DFT results

Compound & Symmetry & Functional & N(E$_{F}$) [per eV per atom] \\
\hline
ZrMn$_{6}$Sn$_{6}$ & P6/mmm & r2SCAN & 0.75 \\
La$_{2}$Pt$_{4}$Ga$_{3}$Bi & P$\bar{4}$m2 & r2SCAN & 0.50 \\
ZrTiPd2 & P21/m & r2SCAN & 0.76 \\
Sc$_{2}$HfZrN$_{4}$ & P2/m & r2SCAN & 0.23 \\
Sr$_{2}$Ir$_{3}$Sn & R$\bar{3}$m & r2SCAN & 0.61 \\
Zr$_{3}$O & P6$_{3}$22 & r2SCAN & 0.69 \\
LaCuAuSn$_{2}$ & P4/nmm & r2SCAN & 0.37 \\
LaCoSn$_{5}$ & P4/mmm & r2SCAN & 0.41 \\